low-density a-InGaZnO4 model with ρ = 4.75 g·cm⁻³, In atom (bonded to 5 O; 2.65 Å from the defect) at interstitial H (charge +1; as a hydroxyl; nearest metals Zn at 2.5 Å, Ga at 2.6 Å, Zn at 2.6 Å, In at 2.6 Å and In at 2.8 Å) by r2SCAN (remark: not checked against measurements; a learned potential made the glass; without the cell's charged background, about 0.2 eV higher per unit of positive charge; with the core hole its sign may differ) -> In 1s BE shift (initial state only) vs. mean In BE of the defect-free film -0.07 eV, initial-state In 1s core-level shift (CLS) from the same atom's binding energy in the pristine structure 0.28 eV